Computed values

r2SCAN gives Zn3B7O13Cl (F-43c, No. 219) a mean Bader charge (Zn) of 1.42 e, a mean Bader charge (B) of 2.43 e, a mean Bader charge (O) of -1.58 e and a mean Bader charge (Cl) of -0.75 e.
r2SCAN+U gives CrP3O9 (P21/c, No. 14) a bulk modulus of 55 GPa.
r2SCAN+rVV10 gives Ra2OCl2 (Ibam, No. 72) a volume of 31 Å³/atom.
r2SCAN predicts that Cr5Os (P4/mmm, No. 123) has a states at the Fermi level of 0.50 per eV per atom.
r2SCAN+rVV10 predicts that Ag3AsSe4 (Pmn21, No. 31) has a computed least direct gap of 0.41 eV.
r2SCAN+rVV10 gives K2Cu(C2O4)2·4H2O (P21/c) a magnetic moment of 0.0 μB/atom.
r2SCAN+U gives Li4Cr3Sn2V3O16 (P1, No. 1) a sizes of spin moments (with spin-orbit coupling, Cr) of 2.40 μB.
r2SCAN gives SnNbSe2 (P-6m2, No. 187) an interband ε2 (3 eV) of 11 and an interband ε2 (5 eV) of 10.
r2SCAN predicts that Rb2PbZnO4 (I-4) has a computed band gap of 1.2 eV.
r2SCAN gives Am5Ta2O12 (C2/m, No. 12) a field gradient Vzz (Ta) of -30.2 ×10²¹ V/m², a field gradient's asymmetry (Ta) of 0.69, a quadrupole coupling size (Ta) of 2311 MHz and a highest NQR line (Ta) of 470 MHz.
r2SCAN predicts that Cr5Ga (Cmmm) has a colour CIELAB (L*) of 75, a colour CIELAB (a*) of 2, a colour CIELAB (b*) of -1 and a colour CIELAB (C*) of 2.
r2SCAN shifted to the HSE06 gap predicts that LiScOS (P21/c, No. 14) has a refractive index at long wavelengths of 2.14, an electronic permittivity of 4.59, a refractive index at 589 nm of 2.22, a birefringence at long wavelengths of 0.079, a birefringence at 589 nm of 0.089 and a Abbe number of 21.
r2SCAN+rVV10 predicts that K4Y3ThS8 (R-3m, No. 166) has a nearest neighbours (Y–S) of 2.77 Å, a nearest neighbours (Th–S) of 2.81 Å and a nearest neighbours (K–S) of 3.14 Å.
r2SCAN shifted to the HSE06 gap gives imiterite (Ag2HgS2) a refractive index at 589 nm (at 42° from a) of 3.08, a refractive index at 589 nm (along b) of 3.21 and a refractive index at 589 nm (at 23° from c) of 3.43.
r2SCAN predicts that SnTaS2 (P63/mmc) has an absorption of a small sphere in water (400 to 700 nm) of 20 μm²/μm³ and an absorption of a small sphere in water (700 to 1350 nm) of 6.2 μm²/μm³.
r2SCAN predicts that Sr4InBi (Pmmn, No. 59) has a reflectance (450 nm) of 41 %, a reflectance (550 nm) of 40 %, a reflectance (633 nm) of 46 % and a reflectance (650 nm) of 47 %.
r2SCAN+U shifted to the HSE06 gap gives CuMg30VO32 (Pmmm, No. 47) a refractive index at long wavelengths of 1.70, an electronic permittivity of 2.91, a refractive index at 589 nm of 1.76, a birefringence at long wavelengths of 0.062, a birefringence at 589 nm of 0.104 and an onset of direct absorption at 1 per μm of 2.15 eV.
r2SCAN shifted to the HSE06 gap + SOC gives LiPoO2Br (P21/m, No. 11) a refractive index at 589 nm (at 39° from c) of 2.17, a refractive index at 589 nm (at 39° from a) of 2.31 and a refractive index at 589 nm (along b) of 2.34.
r2SCAN+U predicts that Sr4CoRe2O12 (R-3m, No. 166) has a mean Bader basin volume (Sr) of 15.8 Å³, a mean Bader basin volume (Co) of 8.3 Å³, a mean Bader basin volume (Re) of 8.4 Å³ and a mean Bader basin volume (O) of 12.4 Å³.
r2SCAN+rVV10 gives C9H12N6OS (P-1) a quadrupole coupling size (S) of 38.6 MHz and a highest NQR line (S) of 21.1 MHz.
r2SCAN+rVV10 gives Bi3Te4 (C2/m, No. 12) a resistivity times mean free path along worst axis of 130 ×10⁻¹⁶ Ω m².
r2SCAN predicts that AgSiBO4 (I-4, No. 82) has a mean Bader basin volume (Ag) of 18.4 Å³, a mean Bader basin volume (Si) of 2.8 Å³, a mean Bader basin volume (B) of 1.1 Å³ and a mean Bader basin volume (O) of 13.9 Å³.
r2SCAN+rVV10 predicts that Cs2Cu2ZrTe4 (C222, No. 21) has a bulk modulus of 27 GPa.
r2SCAN+rVV10 shifted to the HSE06 gap predicts that Tl3DyTm2Se6 (C2/m, No. 12) has a refractive index at 589 nm (along a) of 2.93, a refractive index at 589 nm (along b) of 2.93 and a refractive index at 589 nm (perpendicular to the ab plane) of 3.08.
r2SCAN gives Sc5Pd2Bi (I4/mcm) a permittivity at 633 nm (ε1) of -1.7 and a permittivity at 633 nm (ε2) of 11.
r2SCAN+U+rVV10 gives Al2VBr8 (C2/m, No. 12) an energy above hull of 7 meV/atom and a density of 3.72 g/cm³.
r2SCAN gives Cs2RbCdH5 (I4/mcm, No. 140) a distance to the next valence band of 0.81 eV.
r2SCAN gives Li6LaPd2 (P4/mmm, No. 123) an absorption of a small sphere in water (400 to 700 nm) of 43 μm²/μm³ and an absorption of a small sphere in water (700 to 1350 nm) of 5.2 μm²/μm³.
r2SCAN predicts that YIr3B2 (P6/mmm, No. 191) has an absorption of a small sphere in water (400 to 700 nm) of 15 μm²/μm³ and an absorption of a small sphere in water (700 to 1350 nm) of 4.7 μm²/μm³.
r2SCAN predicts that La2NiGa7 (P-4m2, No. 115) has a nearest neighbours (Ga–Ga) of 2.49 Å, a nearest neighbours (Ni–Ga) of 2.49 Å and a nearest neighbours (La–Ga) of 3.29 Å.
r2SCAN+rVV10 gives NaTl3In2Br6 (C2/m, No. 12) an electrons per atom (filled shells, Br 4p) of 5.4 and a band centre from the valence band top (filled shells, Br 4p) of -2.51 eV.
r2SCAN+rVV10 predicts that Hf2CBi2 (R-3m, No. 166) has a field gradient Vzz (Hf) of 5.01 ×10²¹ V/m², a field gradient's asymmetry (Hf) of 0.00, a quadrupole coupling size (Hf) of 409 MHz, a highest NQR line (Hf) of 87.6 MHz, a field gradient Vzz (C) of -0.04 ×10²¹ V/m² and a field gradient's asymmetry (C) of 0.05.